At the r2SCANh level, Ca$_8$Ti$_{15}$GeO$_{40}$ (Cm, monoclinic) shows a total magnetic moment per atom of 0.00 Bohr magnetons per atom.
At the r²SCAN level, cubic SiAs$_2$ shows a total magnetic moment per atom of 0.00 Bohr magnetons per atom.
At the rev-vdW-DF2 level, ScTeBr (Pmmn, orthorhombic) shows a total magnetic moment per atom of 0.00 Bohr magnetons per atom.
According to r2SCAN+U, wurtzite CoO has a total magnetic moment per atom of 0.00 Bohr magnetons per atom.
According to GGA-PBEsol, Hg$_8$Cd$_7$PdO$_{16}$ (C2/m, monoclinic) (remark: the magnetic order is undecided) has a total magnetic moment per atom of 0.01 Bohr magnetons per atom.
According to r²SCAN, LaVN$_3$ (P1, triclinic) has a total magnetic moment per atom of 0.00 Bohr magnetons per atom.
At the r2SCAN+rVV10 level, Lu$_2$IrIn (Fm$\bar{3}$m, cubic) shows a total magnetic moment per atom of 0.00 Bohr magnetons per atom.
At the r2SCAN+rVV10 level, La$_5$RuPb$_2$ (Pbam, orthorhombic) shows a total magnetic moment per atom of 0.00 Bohr magnetons per atom.
According to r²SCAN, YInTe$_2$ (R$\bar{3}$m, rhombohedral) has a total magnetic moment per atom of 0.00 Bohr magnetons per atom.
At the r2SCAN+rVV10 level, ordered CdTe$_{0.5}$S$_{0.5}$ (I$\bar{4}$2d, tetragonal) shows a total magnetic moment per atom of 0.00 Bohr magnetons per atom.
At the r2SCAN+rVV10 level, LiCe3S6 (Cmc21) (remark: the magnetic order is undecided) shows a total magnetic moment per atom of 0.00 Bohr magnetons per atom.
At the r2SCAN+rVV10 level, Sr$_2$(O$_2$)F$_2$ (C2/m, monoclinic) shows a total magnetic moment per atom of 0.00 Bohr magnetons per atom.
According to DFT-LDA, HfTi5N5 (C2/m) has a total magnetic moment per atom of 0.00 Bohr magnetons per atom.
According to r²SCAN, Ta2Mo2C3 (C2/m) has a total magnetic moment per atom of 0.00 Bohr magnetons per atom.
At the r2SCAN+rVV10 level, (H$_3$O)$_4$AgHfF$_{12}$ (P$\bar{1}$, triclinic) (remark: the magnetic order is undecided) shows a total magnetic moment per atom of 0.03 Bohr magnetons per atom.
According to r²SCAN, LiMgIn (P6$_3$/mmc, hexagonal) has a total magnetic moment per atom of 0.00 Bohr magnetons per atom.